First-principles data

crystal & symmetry & case & method & remark & result \\
\hline
hafnium germanate (HfGeO4) & No. 88 & (001) slab, 10.6 Å film & MACE-MPA-0 (machine-learned potential) & - & surface formation energy 0.89 J/m^2 \\
Ga4GeS8 & C2/m & (110) surface, 7.0 Å film & r²SCAN & doubtful: it includes the strain energy of another functional's geometry & surface formation energy -0.02 J/m^2 \\
Ge3Sn3N8 & No. 6 & - & PBEsol & - & calculated largest energy gap near the Fermi level 0.701 eV; calculated highest occupied to lowest unoccupied eigenvalue gap 0.701 eV \\
Ni3Fe & No. 59 & (100) slab, 4.0 Å film & MACE-MPA-0 (machine-learned potential) & - & surface formation energy 1.83 J/m^2 \\
InBAlAs3 & No. 44 & - & HSE06@PBE & - & calculated largest energy gap near the Fermi level 0.870 eV; calculated highest occupied to lowest unoccupied eigenvalue gap 0.870 eV \\
β-manganese dioxide & No. 136 & (100) slab, 8.9 Å film & PBE & not the ground state & average nearest-neighbor distance ⟨d_NN⟩ 1.851 Å; film thickness (nucleus to nucleus) 8.516 Å; shortest interatomic contact 1.824 Å \\
chalcopyrite silver indium telluride & - & (110) slab, 6.8 Å film & WC & - & ionization potential 5.27 eV \\
AlIn3P2As2 & No. 6 & - & PET-OMat-S (machine-learned potential) & - & B_0 57 GPa \\
Co3Pd & No. 44 & - & SevenNet-l3i5 (machine-learned potential) & - & formation enthalpy 0.06 eV atom⁻¹ \\
Ga4Al3As6Sb & I-4m2 & C substituting for As (site 3 of 3), 8.33% C & PBEsol & - & length of lattice vector a 3.996 Å; lattice constant c 39.66 Å; mean dopant-site bond length (CN = 4) 2.023 Å; relative variation of the volume per atom -4.458 % \\
Nb2VCN2 & No. 139 & (001) slab, 6.7 Å film & PBEsol & - & electronic density of states near the Fermi level (within about 0.2 eV) 0.626 states/eV per atom \\
CuCrO2 & C2/m & neutral Cu vacancy, 32-atom cell & PBEsol & - & mean outward displacement of first-shell atoms from the defect site 0.057 Å; maximum host-atom displacement 0.096 Å \\
CdZn2S2Se & No. 44 & (100) slab, 5.9 Å film & AM05 & - & conduction band minimum below the vacuum level 3.53 eV \\
Pb2SSe & No. 31 & - & MACE-MPA-0 (machine-learned potential) & - & volume per atom 28.9 Å³ per atom \\
zinc-blende BP & F-43m & O substituting for P, 1 in 27 & MACE-MPA-0 (machine-learned potential) & - & substitutional energy -0.13 eV \\
diamond cubic silicon & No. 227 & (111) slab, 15.8 Å film, hydrogen-capped & HSE06 & - & conduction band minimum below the vacuum level 3.57 eV \\